r2SCAN meta-GGA predicts that Hf replacing In near the interface of an amorphous HfO2 layer on amorphous In2O3 (3.0 Å deep in the a-In2O3 layer measured from interface 1, bonded to 6 O) (remark: one site in one model; the glass itself may hold the carrier; includes a wider rearrangement of the stack; involves a charge at which the stack's own anions bond to each other; not converged with the cell's size) has a trap energy E_T − E_V for the +3/+1 transition, with respect to the a-In2O3 valence band of 0.21 eV.
HSE06 ΔSCF on r2SCAN+rVV10 geometries gives a C atom (bonded to 2 H, C and Al, and to Hf of the surface) of intact adsorbed AlEt3 on amorphous HfO2 with 6.7 F per nm² (coverage 0.84 per nm²) (remark: its lab check passed, but had no case like this; one small patch, and a learned potential made the glass; the surface is metastable, as it has a lower form) a C 1s BE (vs. E_vac of the adsorbate-free surface, one-point calibration to experiment) of 289.26 eV.
r2SCAN meta-GGA predicts that an In atom (bonded to 5 O; 3.82 Å from the defect) at interstitial H (charge -1; as H on metal; nearest metals Zn at 1.7 Å, Zn at 1.8 Å, Zn at 1.9 Å, Zn at 2.4 Å and Ga at 3.1 Å) in In-Ga-Zn oxide (amorphous, 1:3:6 metal atomic ratio) (remark: such values missed their lab check, which had only other elements; a learned potential made the glass; usually not the lowest form at this charge; includes a lasting rearrangement of the glass) has a ¹¹⁵In quadrupole coupling C_Q (eQV_zz/h) of -377 MHz and an electric field gradient asymmetry parameter of 0.83.
rev-vdW-DF2 predicts that the band of the Ir-H stretch of IrH bonded to 9 Ir (one mode per cell) at the reacting site after the step Pt(MeCp)Me3 → C9H15Pt* + H* (Pt(MeCp)Me3 dissociates at a C-H bond of the ring's methyl) on Ir(111) with no preadsorbed species (1.0 nm² surface cell) (remark: not checked against measurements; the product may have lower forms) has an infrared band strength per cell for out-of-plane polarisation of 0.5 km/mol.